First-principles data

formula	symmetry	case	method	remark	result
gaseous VBr3	-	name: vanadium tribromide	ωB97X-D3(BJ)	-	zero-point energy 0.074 eV
pristine Ru(0001)	-	reaction Ru(EtCp)(dmpd) → C14H19Ru* + H* (by C-H scission; Ru(EtCp)(dmpd) = (2,4-dimethylpentadienyl)(ethylcyclopentadienyl)ruthenium) at a full inhibitor layer of butylphosphonic acid (bound by BuPO3H2 → PC4H10O3* + ½ H2; 5.7 per nm²), 1.57 nm² cell, gas at 10 Pa	transition-state theory on rev-vdW-DF2//r²SCAN+rVV10	not checked against measurements; a surface atom is drawn up, over an unknown barrier; from a constrained structure, not a true saddle; the final products' energy is unknown; the reference layer relaxed to a lower form; with estimated vibrations	log₁₀ of the net reaction rate per surface site (s⁻¹) at 150 °C, side reactions ignored -86.6; log₁₀ of the net reaction rate per surface site (s⁻¹) at 250 °C, side reactions ignored -70.3; log₁₀ of the net reaction rate per surface site (s⁻¹) at 350 °C, side reactions ignored -59.1
bare TiSi2(001) in the C54 phase	-	reaction Mo(NMe2)4 → C8H23MoN4* + H* (by C-H scission; Mo(NMe2)4 = tetrakis(dimethylamido)molybdenum), 1.57 nm² cell	optB88-vdW//r²SCAN+rVV10	r2SCAN+rVV10 missed its lab check on barriers; other bonds change too; the slab has a lower form	energy barrier with respect to the adsorbed state 0.75 eV; ΔETS (vs. separated reactants) -3.50 eV
amorphous In-Zn mixed oxide with a molar In-to-Zn ratio of 1:2	-	O atom (of a hydroxyl; neighbours Zn at 2.00 Å (which has 4 O), In at 2.17 Å (6 O), In at 2.24 Å (6 O); H at 1.020 Å; 1.02 Å from the defect) at interstitial H (charge +1; as a hydroxyl; nearest metals Zn at 2.3 Å, Zn at 2.4 Å, In at 2.4 Å, Zn at 2.4 Å and In at 2.8 Å)	LAK on r²SCAN geometries	such values missed their lab check; a learned potential made the glass; the sign means little, as η is near 1	¹⁷O NMR quadrupolar coupling parameter C_Q -3.61 MHz; ηQ 0.73
gaseous SBr	-	name: sulfur monobromide	CCSD(T)//ωB97X-D3(BJ)	not checked against measurements	vertical ionization energy 9.43 eV; EA (vertical) 2.38 eV; electron affinity E(optimized neutral) − E(optimized anion) 2.53 eV; VDE (anion) 2.59 eV
α-cristobalite SiO2(101) with 4.9 single silanols per nm²	-	V atom (bonded to O and 3 Cl, and to O of the surface) of intact adsorbed VOCl3, coverage 0.61 per nm²	r²SCAN+rVV10	-	bonded V–O distance 1.57 angstrom; length of the shortest vanadium–chlorine bond 2.16 angstrom; longest V–Cl bond length 2.22 angstrom; V(adsorbate)-O(surface) bond distance 2.25 angstrom; height h above the top non-H atom of the adsorbate-free slab 1.6 angstrom
conversion of CH3C(O)OOH and GeH(OH)(GeH3)2 to CH3COOH and Ge(OH)2(GeH3)2 in an aqueous medium	-	undissociated molecules at 1 mol/L in pure water, no explicit solvent	r²SCAN-D4/SMD//B3LYP-D4	checked against only a few measurements	ΔG at 25 °C -366.3 kJ mol⁻¹
pristine rutile TiO2(110)	-	etch step *Ti + *OH + HCl(g) → *Ti-Cl + H2O(g) (HCl turning OH into H2O; once the site has reacted with 1 HCl), 1.15 nm² cell	HSE06-D3(BJ)//r²SCAN+rVV10	not checked against measurements; a better way to the gas may need less; no saddle was found; sensitive to the slab's thickness	max_(i<j) (Ej − Ei) along the reaction path, including desorption 1.86 eV
baddeleyite (zirconium dioxide)	-	In interstitial defect, in the lowest form on its migration path	HSE	a rival form or path lies close; not checked against measurements	lowest of the three principal elastic dipole components, charge +3, Fermi level pinned to the VBM (positive = lattice dilation) 7.0 eV; intermediate principal value of the elastic dipole tensor (positive = expansive) for charge state +3, Fermi level at the VBM 23.5 eV; P1 in the +3 charge state for EF = Ev (elastic dipole principal values ordered P1 ≥ P2 ≥ P3, positive for dilatation of the crystal) 28.7 eV
N on O's site in amorphous In-Ga-Zn oxide (In:Ga:Zn = 1:3:2)	-	charge +1, as N bonded to an O, with O bonded to Ga at 1.93 Å, Zn at 2.06 Å, and N bonded to Ga at 1.94 Å, Ga at 1.95 Å, Ga at 1.99 Å	r²SCAN	a learned potential made the glass	O–N bond length 1.498 angstrom; highest harmonic vibrational frequency of the defect atoms (host fixed) 862 cm^-1; Bader charge on that O atom -0.87 e; Bader charge on that N atom -0.99 e
rock salt GaN with Ti on 18.8% of the cation sites and compensating vacancies on 6.25% of the cation sites	-	stress-free, one quasi-random Ga36Ti9N48 cell	r²SCAN+rVV10	not checked against measurements	unit-cell parameter a 4.220 angstrom
a-HfO2 slab with 6.7 surface OH per nm²	-	reaction SiMe3(NMe2) → SiMe3* + NMe2* (with further changes of bonds; SiMe3(NMe2) = (dimethylamino)trimethylsilane), 1.19 nm² cell	optB88-vdW//r²SCAN+rVV10	not checked against measurements; one patch of a glass that a learned potential made; other bonds change too	ΔE, separated reactants → adsorbed products, annealed surface -1.43 eV
Si(100)-(2×1), with one Br on each dimer atom	-	etch step (*Si)SiBr3 + *Si-Br → *Si-*Si + SiBr4(g), where the two that stay were already bonded before the step (SiBr4 leaving, with a neighbour's Br; once the site has reacted with 2 HBr), 1.18 nm² cell	transition-state theory on r²SCAN+rVV10	this method missed its lab check on barriers; includes the strain of a crowded layer	decimal logarithm of the rate constant for surmounting the barrier (s⁻¹) at T = 25 °C 3.1; decimal logarithm of the rate constant for surmounting the barrier (s⁻¹) at T = 250 °C 7.7; decimal logarithm of the rate constant for surmounting the barrier (s⁻¹) at T = 600 °C 10.2
regular network Ga-O bond near the interface of a-In3GaZn2O8 with an a-Al2O3 overlayer	-	0.4 Å into the amorphous Al2O3 from interface 1, total charge 0, reaction: Ga-O + H2 → Ga-H + H-O	r²SCAN+rVV10 + transition-state theory with a kT/h prefactor	one path at one site in one model; not checked against measurements	base-10 logarithm of the zero-point-corrected forward rate in s⁻¹ at 125 °C -4.8; base-10 logarithm of the zero-point-corrected forward rate in s⁻¹ at 400 °C 2.7
Mo((CH3)3CN)2(N(CH3)2)2/CH3OH thermal ALD process for Mo on Mo(111)	-	doses: 10 Pa for 2 s then 100 Pa for 10 s, with 5 s purges	a mean-field microkinetic model on RPBE//rev-vdW-DF2 (worse than guessing on published processes)	this model missed its lab check; the model has no sink for the precursor's carbon, so any that stays limits growth; no growth of Mo, with solid Mo2C favoured; that may be false, as this functional puts deposition too far uphill	net Mo gain per ALD cycle at a substrate temperature of 200 °C 0.00 atoms/nm²; net Mo gain per ALD cycle at a substrate temperature of 300 °C 0.00 atoms/nm²; net Mo gain per ALD cycle at a substrate temperature of 400 °C 0.00 atoms/nm²
gallium(III) phosphide (GaP)	F-43m	Tl substituting for Ga at the (110) antiphase boundary, after sliding sideways from the ideal structure, charge 0, relative to its site in the bulk	HSE06 on r²SCAN geometries (VASP)	not checked against measurements; the reference site may not be converged	segregation energy at a site with 3 phosphorus and 1 gallium neighbours, 0.9 Å from the fault centre -0.250 eV; segregation energy at a site with 4 phosphorus neighbours, 2.9 Å from the fault centre -0.115 eV
Al(C2H5)2F on Al/Ni-terminated NiAl(110)	-	-	rev-vdW-DF2	this method missed its lab check	chemisorption or physisorption energy (negative if bound) -1.48 eV; ΔEf [Al(s), CH4(g), HF(g), H2(g) reference] 0.03 eV
Mg2Ir5AlB2	P4/mbm	r2SCAN structure	PBEsol + Boltzmann transport with a constant mean free path	not checked against measurements	transverse orbital magnetoresistance ratio averaged over three axes for field times mean free path of 100 T nm 4.8 %; transverse orbital magnetoresistance ratio averaged over three axes for field times mean free path of 1000 T nm 100 %; orbital LMR at B × MFP = 100 T nm (mean of three axes) 2.7 %; orbital LMR at B × MFP = 1000 T nm (mean of three axes) 52 %
bare Rh(111) surface	-	Al atom (in C4H10AlO; bonded to O and C, and to 2 Rh of the surface) of reacted AlMe2(OiPr) (split into C4H10AlO (on Rh) and CH3 (on Rh)), coverage 1.01 per nm²	PBEsol ΔSCF on r²SCAN+rVV10 geometries	not checked against measurements; other products may be lower	core-level Al 2p3/2 binding-energy shift (relative to Al bonded to O and 2 C in gaseous AlMe2(OiPr), after adding the adsorbate-free surface's work function) -1.72 eV
beta-gallium(III) oxide	-	W substituting for Ga, on the Ga site with 6 O neighbours at a mean 2.00 Å, net spin 1 μB at charge +2 and 2 μB at charge +1	HISS	such values missed their lab check	lattice relaxation energy in charge state +2, starting from the relaxed structure of charge state +1 1.11 eV; Huang–Rhys S of the final charge state +2 after a vertical transition at the geometry of charge state +1 21; ħω_eff, charge state q = +2, along the +2/+1 configuration coordinate 47 meV; lattice relaxation energy in charge state +1, starting from the relaxed structure of charge state +2 1.12 eV; Huang–Rhys S of the final charge state +1 after a vertical transition at the geometry of charge state +2 22; ħω_eff, charge state q = +1, along the +2/+1 configuration coordinate 46 meV
H segregated at the Σ9 (221)[1-10] symmetric tilt grain boundary in fcc Ir	-	one solute atom per 0.89 nm²	r²SCAN	only its sign was checked against measurements	solute-induced change in the work of separation per solute atom in the Rice-Wang model, solute staying where cleavage leaves it (negative = embrittling) -0.79 eV; work of separation with solute minus that without, per area (solute not moved to another surface site after cleavage) -0.14 J/m²
AlMe2(OiPr) adsorbed on Si0.5Ge0.5(100)-(2×1), with one Cl on each dimer atom	-	coverage 0.82 per nm², intact	rev-vdW-DF2//r²SCAN+rVV10	not checked against measurements; one random arrangement of the alloy; counts from the monomer, though the vapour can be largely dimers; at best metastable, as a reacted form is lower in r2SCAN+rVV10	E_slab+ads − E_slab − E_ads,free -0.45 eV
O⁻ + Fe(OH)2⁺ ion-pair channel of gas-phase FeO(OH)2 under electron impact	-	-	PBE0-D3(BJ)//ωB97X-D3(BJ)	not checked against measurements; the double hybrid and the other functionals disagree	thermochemical threshold at 0 K 10.36 eV
aqueous cleavage of the Ge-S bond of Ge(OH)3-SGeH3 (a cluster model of sulfur-passivated germanium) by water	-	3 further explicit waters, in pure water, associative path	ωB97M-V/SMD//B3LYP-D4	this method missed its lab check; the change with temperature is unreliable	ΔG‡(80 °C, largest rise from reactants or any earlier minimum) 101.4 kJ mol⁻¹; log10 of the Eyring rate constant per bond (s⁻¹) in pure water at 80 °C -2.1; ΔG‡(160 °C, largest rise from reactants or any earlier minimum) 117.8 kJ mol⁻¹; log10 of the Eyring rate constant per bond (s⁻¹) in pure water at 160 °C -1.3
gas-phase dissociative electron attachment e⁻ + Co(EtCp)H → CoH + EtCp⁻	-	-	r²SCAN-D4//ωB97X-D3(BJ)	not checked against measurements	thermochemical threshold at 0 K 1.62 eV
bare Cu(111)	-	reaction [C2H3O2]* + AlMe3 → Me* + [C2H3O2]AlMe2* (AlMe3 = trimethylaluminium) at a full inhibitor layer of acetic acid (bound by AcOH → C2H3O2* + ½ H2; 6.7 per nm²), less one molecule per cell,, 1.48 nm² cell, gas at 10 Pa	transition-state theory on rev-vdW-DF2//r²SCAN+rVV10	not checked against measurements; with estimated vibrations	log₁₀ of the net reaction rate per surface site (s⁻¹) at 150 °C, side reactions ignored 1.1; log₁₀ of the net reaction rate per surface site (s⁻¹) at 250 °C, side reactions ignored 0.8; log₁₀ of the net reaction rate per surface site (s⁻¹) at 350 °C, side reactions ignored 0.7
amorphous InGaZnO4 cooled from the melt at 270 K/ps	-	O atom (bonded to 1 In, 1 Ga and 2 Zn at 1.86 to 2.31 Å), defect-free, quenched sample 8	r²SCAN	such values missed their lab check; a learned potential made the glass	¹⁷O NMR quadrupolar coupling parameter C_Q -3.14 MHz; ηQ 0.49
the aqueous cleavage of the Si-As bond of SiH2(OH)-AsH2 (a cluster model of arsenic-doped silicon) by F⁻	-	3 further explicit waters, etchant at 1 mol/L, associative path	DLPNO-CCSD(T)/CBS//B3LYP-D4 plus ωB97M-V/SMD solvation	this method missed its lab check; the change with temperature is unreliable	log10 of the Eyring rate constant per bond (s⁻¹) at 80 °C and 1 M etchant 3.7
amorphous In-Zn mixed oxide with a molar In-to-Zn ratio of 1:3	-	O atom (bonded to 4 Zn; 3.58 Å from the defect) at an O vacancy (charge 0; the missing O was bonded to 1 In and 3 Zn; nearest metals Zn at 1.7 Å, In at 1.9 Å, Zn at 2.1 Å, Zn at 2.4 Å and Zn at 3.2 Å)	r²SCAN	not checked against measurements; a learned potential made the glass; it may ionize in a larger cell; with the core hole its sign may differ	O 1s XPS binding energy shift (initial-state approximation) referenced to the mean of all O sites in the defect-free film -0.24 eV; initial-state O 1s core-level binding energy shift relative to the same atom in the defect-free structure 0.06 eV
Σ27 (115)[1-10] symmetric tilt grain boundary in CsCl-type RuAl	-	-	r²SCAN	-	largest interstitial void radius, measured to the nearest nucleus 1.99 angstrom
gas-phase electron-impact dissociative ionization LuF + e⁻ → F⁺ + Lu + 2e⁻	-	-	ωB97M-V//ωB97X-D3(BJ)	not checked against measurements; includes a large, rough spin-orbit shift; an atom's spin-orbit lowering may be too small	thermochemical threshold at 0 K 24.76 eV
the gas-phase dissociation GeCl(NMe2)2⁺ → GeCl(NMe2) + NMe2⁺	-	-	ωB97M-V//ωB97X-D3(BJ)	not checked against measurements; a ground state's spin is unsure; the ion is taken intact, though it has a lower isomer	ΔE_diss(0 K) 3.23 eV